DFT results

- tetragonal Hf3ZrRu2 (space group P4/mmm): DFT-r2SCAN electronic density of states at the Fermi level N(E_F) 0.57 per eV per atom
- Ba3RhCu (space group P21/m): DFT-r2SCAN electronic density of states at the Fermi level N(E_F) 0.40 per eV per atom
- tetragonal Mg2Ag3 (space group I4/mmm): DFT-r2SCAN electronic density of states at the Fermi level N(E_F) 0.27 per eV per atom
- monoclinic La2Rh2Al3 (space group C2/m): DFT-r2SCAN electronic density of states at the Fermi level N(E_F) 0.59 per eV per atom
- orthorhombic TiNb14Pt (space group Cmmm): DFT-r2SCAN electronic density of states at the Fermi level N(E_F) 1.11 per eV per atom
- monoclinic CuAl2CrTi2S8 (space group Cm): DFT-r2SCAN electronic density of states at the Fermi level N(E_F) 0.059 per eV per atom
- tetragonal Cu4Au4In (space group I4/m): DFT-r2SCAN electronic density of states at the Fermi level N(E_F) 0.22 per eV per atom
- orthorhombic YScCo2Al (space group Imm2): DFT-r2SCAN electronic density of states at the Fermi level N(E_F) 0.77 per eV per atom